Computed values

r2SCAN+rVV10 gives vacancy-compensated In-doped Pca2₁ ZrO2, In on 6.25% of cation sites and vacancies on 1.56% of O sites ((001) film at -2% biaxial strain, one quasi-random Zr30In2O63 cell) (remark: not checked against measurements) a unit-cell edge length a of 5.164 Å, a lattice parameter b of 4.968 Å and a cell parameter c of 5.170 Å.
LC-ωPBE-D3(BJ)/SMD//B3LYP-D4 with no outer waters and a literature proton hydration energy gives the loss of H⁺ from the neutral complex [SnCl(OH)3(H2O)2] to give [SnCl(OH)4(H2O)]⁻ in water (remark: the same calculation in ωB97M-V/SMD missed its lab check; the method's mean absolute error on like measurements is 4.1 log units) a −log K_a at 25 °C of 6.1.
r2SCAN+rVV10//rev-vdW-DF2 predicts that the surface reaction CCHCHC_ads → CCHCC_ads + H_ads on single-crystal Mo(110) (remark: not checked against measurements) has an energy of reaction with all species adsorbed separately of -0.05 eV.
r2SCAN-D4/SMD//B3LYP-D4 gives the aqueous oxidation of the Si-Ge bond of SiH(SiH3)2-GeH3 (a cluster model of SiGe) by H2O2 (3 further explicit waters, etchant at 1 mol/L, multistep oxidation) (remark: this method missed its lab check) a free energy of the pre-reaction complex with respect to the isolated reactants at 25 °C of 32.2 kJ mol⁻¹, a Gibbs free energy of the intermediate (adduct) relative to the separated reactants at 25 °C of 90.2 kJ mol⁻¹, a Gibbs energy of the second transition state relative to the separated reactants (Ge-O forms, Si-Ge breaks, O-O breaks and 2 H transfers, 25 °C) of 95.7 kJ/mol and a ΔG of the product complex vs. separated reactants (25 °C) of -372.2 kJ mol⁻¹.
r2SCAN on HSE06 geometries predicts that a missing boron atom in c-BN (charge -2, spin 1/2, about C3v symmetry, nucleus: N with 3 B at 1.52 Å, with the most spin) has a ¹⁴N NQCC of 2.13 MHz and a local spin population from Voronoi analysis of 0.624 electrons.
ωB97M-V/SMD//B3LYP-D4 with no outer waters predicts that the aqueous equilibrium [Zr(H2O)8]⁴⁺ + F⁻ ⇌ [ZrF(H2O)7]³⁺ + H2O (remark: this method missed its lab check; the method's mean absolute error on like measurements is 8.1 log units) has a base-10 logarithm of the binding constant K at 25 °C of 27.4 and a ΔG°_rxn(25 °C) of -156.3 kJ mol⁻¹.
HSE06 hybrid DFT predicts that a single O2 molecule in an interstitial position in amorphous 1:2 Ga-Zn oxide (at a site beside a void where it rests at charge 0 as a triplet O2 molecule, with O bonded to no metal, and O bonded to no metal, Fermi level at the conduction band minimum, against O2 gas) (remark: a learned potential made the glass; not checked against measurements, and a related check on crystals missed; without dispersion; one site in one model) has a ΔE_f (charge 0) of 1.12 eV and a ΔE_f (charge -2) of -0.10 eV.
PBE0-D3(BJ) on r2SCAN+rVV10 geometries gives one HCl molecule in amorphous SiO2 with one OH group to six Si (modelled as Si36O75H6) (remark: not checked against measurements; the glass is a bond-switching model; in some cells the top is approximate, as no saddle converged, or a lower path may be missing) a gas permeation barrier, taken as the maximum insertion energy along the easiest path through the glass with respect to the free gas (median of 5 supercells) of 0.79 eV and a median E_a for diffusion (highest transition state on the easiest route through the glass vs. the most stable site, n = 5 cells) of 1.18 eV.
ωB97M-V//ωB97X-D3(BJ) predicts that the gas-phase dissociative ionization e⁻ + Rh(C5Me5)(CO) → Rh(CO) + C5Me5⁺ + 2 e⁻ (remark: not checked against measurements; a ground state's spin is unsure) has a 0 K thermochemical limit for the reaction of 9.61 eV.
r2SCAN+rVV10 gives a cluster of 2 Rh atoms on TiN(111) where the next N layer is replaced in full by F (lowest form found, including any reaction with the surface) (remark: this method missed its lab check; it reacts with the surface, and a lower structure may well be missing; an idealized termination) an island binding energy per atom with respect to well-separated adatoms (> 0 if bound) of 1.03 eV, a formation energy per atom with respect to bulk metal of 2.38 eV and an average binding energy per atom of the supported cluster, free-atom reference (positive = bound) of 3.41 eV.
HSE06-D3(BJ)//r2SCAN+rVV10 predicts that methanethiol adsorbed on non-crystalline Si3N4 with 4.3 surface NH2 and 4.3 surface NH per square nanometer (1.16 nm² cell) (remark: not checked against measurements; one patch of a glass that a learned potential made; the slab has a lower form) has an E_ads of the molecule (negative = bound) of -0.70 eV.
PBEsol on r2SCAN+rVV10 geometries predicts that rutile TiO2 with 1 Mg for Ti and 1 O vacancy in 8 formula units (lowest arrangement found, (110) film clamped to the lattice of SnO2, space group P1, the ideal rutile cell's axes a ≤ b) (remark: not checked against measurements; for one orientation of the dopants) has an average magnesium Born charge along a of 2.31 e, a mean Born charge of magnesium in the b direction of 2.39 e, an average dynamical effective charge of magnesium in the c direction of 2.47 e, an average titanium Born charge along a of 5.16 e, a mean Born charge of titanium in the b direction of 5.17 e and an average dynamical effective charge of titanium in the c direction of 5.43 e.
r2SCAN+rVV10 gives a wurtzite AlN(0001) thin film sandwiched between CoAl(110) electrodes under short-circuit conditions (8 cation planes thick, CsCl-type CoAl strained to fit the film, abrupt single-domain model) (remark: not checked against measurements) a zero-field out-of-plane polarisation of the structure at the film centre, referenced to the layered hexagonal structure of 136.6 μC/cm2, a mid-film electric displacement of 137.9 μC/cm2, a relative change in out-of-plane lattice spacing from bulk to film center at the same in-plane lattice of 0.2 % and a bulk ⟨Δz⟩ (mean out-of-plane polar cation–anion offset) of 0.59 Å.
r2SCAN meta-GGA predicts that an O atom (bonded to 2 In and 2 Zn; 3.58 Å from the defect) at an O vacancy holding one H (charge -1; as H on metal; the missing O was bonded to 1 Ga and 2 Zn; nearest metals Ga at 1.8 Å, Zn at 2.0 Å, Zn at 2.7 Å, Ga at 3.0 Å and Ga at 3.3 Å) in amorphous InGaZnO4 generated with a cooling rate of 3 K/ps (remark: such values missed their lab check; a learned potential made the glass; metals trap two of the electrons, and in HSE06 such forms are almost never as stable as charge +1; includes a lasting rearrangement of the glass; the sign means little, as η is near 1) has a NQCC C_Q for ¹⁷O of 2.74 MHz and a quadrupole asymmetry parameter η of 0.97.
RPBE on rescaled rev-vdW-DF2 geometries gives W in place of one Ru atom 2.1 Å below the Al/Ru-terminated RuAl(110) surface (remark: the same calculation in rev-vdW-DF2 missed its lab check on pure metals) an energy to replace one ruthenium atom with tungsten using the elemental solids as reservoirs of 0.40 eV and a segregation energy E_seg with respect to the same type of site at a depth of 4.2 Å (negative if this site is favoured) of -0.86 eV.
HSE06 hybrid DFT gives phosphorus on the oxygen site in β-Ga2O3 (space group C2/m) (charge 0, spin 1/2, on the O site with 3 Ga at a mean 1.91 Å, about Cs symmetry, nucleus: Ga with 5 O at 1.95 to 2.18 Å and 1 P at 2.27 Å, 2.27 Å from the atom with the most spin, mean of 2 alike) (remark: this charge is never the stable one; the isotropic part lacks core polarization) an isotropic hf interaction constant a of ⁶⁹Ga of 29.8 MHz and an axial hyperfine coupling constant b of ⁶⁹Ga (with A∥ = a + 2b) of 5.68 MHz.